First-principles data

[r²SCAN+rVV10] α-cristobalite SiO₂(101) with a single-silanol density of 4.9 nm⁻², band of the bend of OH bonded to Si (mixed with the Si-O stretch of OH bonded to Si; one mode per cell) at the reacting site before the step O-Hf(OMe)3* → O-HfH(OMe)2* + H2C=O (earlier: Hf(OMe)4 monomer binds at O-H and loses OMe as MeOH), computational cell 1.6 nm² in area (remark: not checked against measurements): infrared intensity (per cell, field normal to the surface) = 51 km/mol